Computed values

Crystal; System; Method; Remark; Molecular adsorption energy (negative if bound) [eV]
a-Al2O3 with an OH site density of 7.2 sites/nm²; "H2O adsorbed on a full inhibitor layer of acetylacetone (enol) (bound by Hacac + OH* → C5H7O2* + H2O; 3.6 per nm²), supercell area of 1.11 nm²"; rev-vdW-DF2//r2SCAN+rVV10; "r2SCAN+rVV10 missed its lab check on layers' densities and losses; one patch of a glass that a learned potential made; the slab has a lower form"; -0.81
methylated amorphous SiO2 (a model of SiOCH), with 2.8 Si-CH3 and 1.4 OH per nm²; "bis(ethylcyclopentadienyl)ruthenium adsorbed on a full inhibitor layer of pivalic acid (bound by tBuCOOH + OH* → C5H9O2* + H2O; 0.7 per nm²), 1.45 nm² cell"; HSE06-D3(BJ)//r2SCAN+rVV10; "not checked against measurements; one patch of a glass that a learned potential made; the slab may have a lower form"; -0.84
amorphous Si3N4 with 4.3 NH2 and 4.3 NH per nm²; "WF6 adsorbed on a full inhibitor layer of acetic acid (bound by AcOH + NH2* → C2H3O2* + NH3; 4.3 per nm²), less one molecule per cell,, 1.16 nm² cell"; HSE06-D3(BJ)//r2SCAN+rVV10; "not checked against measurements; one patch of a glass that a learned potential made; the slab has a lower form"; -0.70
pristine W(110); dicarbonyl(cyclopentadienyl)(ethyl)ruthenium adsorbed, supercell area of 1.13 nm²; rev-vdW-DF2//r2SCAN+rVV10; this method missed its lab check on desorption; -3.90